InGaZnO4 (amorphous, low density, 4.75 g/cm³), O atom (bonded to 1 In and 2 Zn; 3.38 Å from the defect) at an O vacancy holding one H (charge -1; as H on metal; the missing O was bonded to 2 In and 1 Zn; nearest metals In at 2.1 Å, In at 2.1 Å, Zn at 2.2 Å, Zn at 2.7 Å and Zn at 3.6 Å)
functional: r2SCAN
remark: such values missed their lab check; a learned potential made the glass; metals trap two of the electrons, and in HSE06 such forms are almost never as stable as charge +1
oxygen-17 quadrupolar coupling C_Q: 5.45 MHz
electric field gradient asymmetry parameter: 0.64

FSG dielectric (SiOF) with [F] = 7 at.% (Si36F8O68), reaction Si-O + H2 → Si-H + H-O of one molecule with one Si-O bond, at one 1.62 Å bond picked for a low transition state, with the attacked Si bonded to 1 F and 3 O, and the leaving O to 2 Si at an angle of 122° to the bond, at the transition state
functional: r²SCAN+rVV10
remark: the glass is a bond-switching model
ν_imag (rest of the glass frozen): 1168 cm⁻¹
Si···O separation of the attacked centre and the leaving atom: 1.79 Å
r(Si_attacked–H_mol) for the molecule's attacking atom: 1.66 Å
attacking hydrogen–transferred hydrogen separation: 1.12 Å
d(O_leaving–H_transferred): 1.14 Å

electron-impact fragmentation of RuH2(CO)4 gas into the anion RuH2(CO)3⁻ and the cation CO⁺
functional: r²SCAN-D4//ωB97X-D3(BJ)
remark: not checked against measurements
thermochemical reaction threshold ΔE(0 K): 13.66 eV

freestanding (110)-oriented monoclinic HfO2 (P21/c) thin film with a thickness of 5 cation layers, bare
functional: r²SCAN+rVV10
remark: not checked against measurements
⟨dM–O⟩ for μ_2-O at the higher-E_vac surface: 2.01 Å
mean Bader charge on O atoms coordinated to 2 cations on the higher-vacuum-level face: -1.25 e
⟨dM–O⟩ for μ_3-O at the higher-E_vac surface: 2.16 Å
mean Bader charge on O atoms coordinated to 3 cations on the higher-vacuum-level face: -1.34 e

wurtzite GaN [P6_3mc, hexagonal], V_Ga center, charge -1, spin 1, about Cs symmetry, nucleus: Ga with 4 N at 1.86 to 1.97 Å, 3.87 Å from the atom with the most spin
functional: HSE06
⁶⁹Ga quadrupolar coupling constant CQ: -27.4 MHz
asymmetry parameter η: 0.01
net spin within the atom's Voronoi cell: -0.002 electrons
spin-up minus spin-down s occupation in the atom's PAW sphere: -0.001 electrons
atomic p spin population ρp (PAW sphere): -0.002 electrons
d-projected spin magnetization within the atom's PAW sphere: 0.001 electrons

the aqueous cleavage of the Zn-O bond of Zn(OH)(H2O)2-OZn(OH)(H2O)2 (a cluster model of an oxide of In, Ga, Zn or Sn, such as IGZO or ITO) by H3PO4, 3 further explicit waters, etchant at 1 mol/L, a path on which the metal first binds the new group
functional: PBE0-D3(BJ)/SMD//B3LYP-D4
remark: this method missed its lab check; in ωB97M-V/SMD it lies below a neighboring minimum, so is no barrier from that side; includes the metal's uptake of water; the metal may hold too few waters; forms with a further bridge, which can be much lower, were left out
G_rel of the 1st TS (forming Zn–O bond, 25 °C, zero at separated reactants): -67.1 kJ mol⁻¹

pristine RuAl(110), Si atom (bonded to 3 H and N) of intact adsorbed SiH3(NMe2), coverage 1.00 per nm²
functional: PBEsol ΔSCF on r²SCAN+rVV10 geometries
remark: not checked against measurements; at best metastable, as a reacted form is lower
core-level Si 2p3/2 binding-energy shift (relative to Si bonded to 3 H and N in gaseous SiH3(NMe2), after adding the adsorbate-free surface's work function): -0.77 eV

interstitial H near the Al2O3/Si(001) interface, 1.5 Å into the amorphous Al2O3 from interface 2, the lower (001) face of Si against Al2O3, bonded to 1 O at charge +1, bonded to 1 Si at charge -1, Fermi level at the VBM of Si, against H2 molecules
functional: HISS
remark: one site in one model; its depth differs with its charge; not checked against measurements
formation energy of the defect with charge q = -1: 1.41 eV

MoSi2 [I4/mmm, tetragonal], isolated 0.68 nm thick (110) slab, 3 atomic layers, with 5.6 O atoms/nm² adsorbed in an ordered layer on the top face, 300 K, current along [1-1-1]
functional: RPBE on rescaled r²SCAN geometries
remark: not checked against measurements
width-normalised Sharvin conductance GSh/W: 3.43 G₀/nm
ballistic conductance normalised to cross-sectional area: 0.388 ×10¹⁵ S/m²
bulk-normalized ballistic conductance per area: 2.67
bulk-normalized conductivity (CRTA, same τ as bulk): 1.64
ballistic conductance ratio G/G_clean (same crystallographic direction): 0.640

1-dimethylamino-2-propanol adsorbed on α-cristobalite SiO2(101) with 4.9 single silanols per nm², coverage 0.61 per nm², intact
functional: r²SCAN+rVV10
surface preparation energy (distortion to the adsorption geometry): 0.39 eV
adsorbate deformation energy: 0.14 eV
E_int between the deformed adsorbate and surface: -1.76 eV
nonlocal dispersion contribution to the adsorption energy: -0.35 eV

a-In–Ga–Zn–O with cation ratio In:Ga:Zn = 1:1:2, In atom (bonded to 4 O and 1 H; to 4 O without the defect; 2.15 Å from the defect) at interstitial H (charge -1; as H on metal; nearest metals Zn at 1.7 Å, Zn at 1.9 Å, In at 2.2 Å, Zn at 2.7 Å and Ga at 3.5 Å)
functional: HSE06 on r²SCAN geometries
remark: such values missed their lab check, which had only other elements; a learned potential made the glass; usually not the lowest form at this charge
¹¹⁵In NQCC (C_Q): -184 MHz

Ta(CH3)3(NH3)Cl2* on the N-terminated ε-TaN(10-11) surface
functional: rev-vdW-DF2
remark: some starts fell apart, so it may be short-lived
q_Bader(ads): -0.67 e
Δφ on adsorption at 1.12 nm² per adsorbate: -0.10 eV
maximum harmonic vibrational wavenumber of the adsorbate: 3448 cm⁻¹

CN adsorbed on Hf/N-terminated HfN(100), 1.03 nm² cell
functional: rev-vdW-DF2
remark: not checked against measurements
mean formation energy per adsorbate at 8.8 per nm², referenced to CH4(g), NH3(g) and H2(g): 2.15 eV
mean formation energy per adsorbate at 11.7 per nm², referenced to CH4(g), NH3(g) and H2(g): 2.72 eV

[Ni(NH2OH)(H2O)5]²⁺(aq), octahedral, triplet, ligand bound by 1 amine N, protonated at O on N; ligand, in any protonation state: hydroxylamine
functional: B3LYP-D4/C-PCM with no outer waters
internuclear distance between the most positively charged H and the O bonded to it: 0.972 Å
ZPVE: 439.4 kJ mol⁻¹
CN(Ni): 6

ZrSiO4 [I41/amd], vacancy of O next to a vacancy of Si, in its lowest form at each charge
functional: DD-r²SCAN
remark: the supercell may bias an open shell's anisotropy; not checked against measurements
rate of change of the formation energy with equibiaxial tensile strain in (001), charge -3, Fermi level at the top of the valence band: -85 meV/%
strain sensitivity of the defect formation energy under [100] uniaxial tensile stress, signed minimum over orientations (q = -3, Fermi level at VBM): -46 meV/%
max. dE_f/dε over orientations (uniaxial stress ∥ [100], tensile ε > 0, q = -3, EF = E_VBM): -35 meV/%

wurtzite AlN, V_N-V_Al pair, charge -1, spin 1/2, about Cs symmetry, nucleus: N with 4 Al at 1.85 to 1.91 Å, 1.85 Å from the atom with the most spin, mean of 2 alike, the higher in isotropic coupling's size of 2 such
functional: r²SCAN on HSE06 geometries
remark: in a test radical the isotropic part was over 25% off the all-electron value
a_iso(¹⁴N): 8.39 MHz
b(¹⁴N) in A∥ = a + 2b: 1.89 MHz

β-HPd, r2SCAN structure
functional: LAK
remark: the lattice has imaginary phonons at 295 K in one or more functionals
Sharvin conductance per unit area through the (001) plane: 0.830 ×10¹⁵ S/m²
Sharvin conductance per unit area through the (110) plane: 0.839 ×10¹⁵ S/m²
Sharvin conductance per unit area through the (111) plane: 0.824 ×10¹⁵ S/m²

ordered Ga0.125Al0.875N [Cm, monoclinic], W_Al center, an ordered alloy, on the 4b site with 4 N neighbours at a mean 1.89 Å
functional: r2SCAN
remark: this charge state isn't settled
Bader charge of the W atom in charge state 0: 1.51 e
Bader charge of the W atom in charge state -1: 1.13 e
Bader charge of the W atom in charge state -2: 0.68 e

intermediate species in Si–N bond rupture via H3PO4 attack on Si(OH)3-N(CH3)2 (a molecular model of SiCN) in aqueous medium, 3 further explicit waters, etchant at 1 mol/L, associative path; at this point: adduct
functional: ωB97M-V/SMD//B3LYP-D4
WBI(Si–N_leaving): 0.41
charge of the central Si in Knizia's intrinsic atomic orbital scheme: 1.84 e
net atomic charge of the leaving N from IAO population analysis: -0.47 e

fluorine interstitial (F_i) in a-In-Ga-Zn-O with In:Ga:Zn = 3:1:2, at a site where it rests at charge -1 as a fluoride ion, with F bonded to Zn at 2.02 Å, Zn at 2.07 Å, In at 2.31 Å, Fermi level at the conduction band minimum, against ½F2
functional: r2SCAN
remark: a learned potential made the glass; not checked against measurements; one site in one model
formation energy at charge -1: -2.96 eV

C [Fd-3m, cubic], O_C-Al_C pair, in its lowest form at each charge
functional: r2SCAN
lowest principal value of the elastic dipole tensor for q = -1, EF = E_VBM (positive = expansive): 10.0 eV
elastic dipole tensor, middle principal component, q = -1, EF at VBM, positive if the defect expands the lattice: 28.1 eV
largest eigenvalue of the defect force-dipole tensor at charge -1, with the Fermi level at the valence band edge (positive when the defect expands the lattice): 59.4 eV

a-Al2O3 with OH coverage of 7.2 nm⁻², Cl atom (bonded to Al of the surface) of reacted HCl (split into Cl (on Al) and H (on O)), coverage 0.90 per nm²
functional: PBEsol ΔSCF on r²SCAN+rVV10 geometries
remark: not checked against measurements; one small patch, and a learned potential made the glass; the surface is metastable, as it has a lower form; other products may be lower
chemical shift ΔEb of the chlorine 2p3/2 binding energy relative to chlorine bonded to hydrogen in HCl vapour: -3.32 eV

TiN(111), with a full layer of O in the places of the next N, and H on one O in three versus amorphous SiO2 with 4.1 OH per nm², initial uptake of tricarbonyl(trimethylenemethane)ruthenium with no inhibitor, precursor at 10 Pa
functional: transition-state theory on rev-vdW-DF2//r²SCAN+rVV10 (no better than guessing on published processes)
remark: this method missed its lab check on sticking probabilities; first steps on ideal surfaces, not a film's selectivity; one patch of a glass that a learned potential made; the reference surface relaxed to a lower form; the slab has a lower form; this approach missed its lab check on selectivity; uptake on oxidised TiN may be too low
log10 of the uptake rate on oxidised TiN over that on SiO2 at 150 °C: -7.4

bare Mo(110) vs. a-SiO2 (4.1 OH/nm²), initial uptake of tricarbonyl(cycloheptatriene)molybdenum after the inhibitor bis(dimethylamino)dimethylsilane (100 Pa; a layer with a one-molecule gap in each cell wherever it stays), precursor at 10 Pa
functional: transition-state theory on optB88-vdW//r²SCAN+rVV10 (no better than guessing on published processes)
remark: r2SCAN+rVV10 missed its lab check on sticking probabilities; first steps on ideal surfaces, not a film's selectivity; one patch of a glass that a learned potential made; the limits are for a further step that takes 1 s or no time; the slab has a lower form; this approach missed its lab check on selectivity; uptake on Mo(110) may be too high; uptake on SiO2 is rough
lower bound on log10 of the ratio of uptake rates, Mo(110) to SiO2, at 150 °C: 10.9
lower bound on log10 of the ratio of uptake rates, Mo(110) to SiO2, at 250 °C: 9.9
lower bound on log10 of the ratio of uptake rates, Mo(110) to SiO2, at 350 °C: 9.2
upper limit of log10 of the uptake rate on Mo(110) over that on SiO2 at 150 °C: 13.9
upper limit of log10 of the uptake rate on Mo(110) over that on SiO2 at 250 °C: 14.0
upper limit of log10 of the uptake rate on Mo(110) over that on SiO2 at 350 °C: 12.3

amorphous TiO2 with 4.1×10¹⁴ OH/cm², tetrakis(dimethylamido)titanium adsorbed on a full inhibitor layer of aniline (bound by aniline + OH* → C6H6N* + H2O; 2.7 per nm²), 1.46 nm² cell
functional: transition-state theory on r²SCAN+rVV10
remark: not checked against measurements; it binds more strongly between the inhibitors; one patch of a glass that a learned potential made; rates may be too high at low temperature; with estimated vibrations
Arrhenius activation energy for molecular desorption (250 °C): 1.02 eV
base-10 logarithm of the Arrhenius A factor for non-dissociative desorption in s⁻¹ at 250 °C: 18.8
log10 of the rate constant for non-dissociative desorption in s⁻¹ at 150 °C: 6.7
log10 of the rate constant for non-dissociative desorption in s⁻¹ at 250 °C: 9.0
log10 of the rate constant for non-dissociative desorption in s⁻¹ at 350 °C: 10.6

electron-impact fragmentation of Si2HCl5 gas into the anion SiCl3⁻ and the cation SiHCl2⁺, parent molecule: pentachlorodisilane
functional: B2GP-PLYP-D3(BJ)//ωB97X-D3(BJ)
remark: not checked against measurements
thermochemical reaction threshold ΔE(0 K): 8.18 eV

isolated slab with 6 metal-atom layers built from bulk non-polar Pbcn Hf0.5Zr0.5O2 in the (100) orientation, indexed on a 4.9 × 5.7 × 5.2 Å cell, Hf and Zr in alternate planes, with 2 H2O taken up on each face per 30 Å² cell
functional: one-shot HSE06 on r²SCAN+rVV10 orbitals and geometries
remark: the same calculation in r2SCAN+rVV10 missed its lab check
surface formation energy (mean of both faces, relative to the crystal and free H2O at 0 K): 0.01 J m⁻²
reaction energy per H2O taken up by the bare film (negative if exothermic): -1.738 eV

a-In–Ga–Zn–O with cation ratio In:Ga:Zn = 1:3:2, Zn atom (bonded to 4 O; 2.67 Å from the defect) at interstitial H (charge +1; as a hydroxyl; nearest metals Zn at 2.4 Å, In at 2.4 Å, Zn at 2.5 Å, Zn at 2.7 Å and Zn at 2.7 Å)
functional: r2SCAN
remark: such values missed their lab check; a learned potential made the glass
C_Q (e²qQ/h) of ⁶⁷Zn: -20.5 MHz
electric field gradient asymmetry parameter: 0.29

otherwise Cl-covered Si(001)-2×1, reaction GeH2(g) → GeH2* (addition to dangling bonds; the Ge atom bridges the two sites) at the two atoms of one dimer (bare Si and bare Si), 2.36 nm² cell
functional: r²SCAN+rVV10
change in the cell's outward dipole (with the products adsorbed, from the surface before the step): 0.20 e Å

tetragonal (P42/nmc) ZrO2, clamped to the polar phase's (011) plane at +2% biaxial strain, in its own lowest orientation
functional: HSE06 on r²SCAN+rVV10 geometries
remark: not checked against measurements
calculated electronic band gap: 5.77 eV

LuPtSi [Pnma, orthorhombic], r2SCAN structure, axes b < a < c
functional: r2SCAN
Sharvin conductance per unit area through the (111) plane: 0.511 ×10¹⁵ S/m²

gaseous WCl5(NCMe)⁻, triplet, anion of: (acetonitrile)pentachlorotungsten
functional: B2GP-PLYP-D3(BJ)//ωB97X-D3(BJ)
remark: the singlet is spin-contaminated, so the true gap is probably about twice this
ΔE_elec(singlet − triplet): 0.29 eV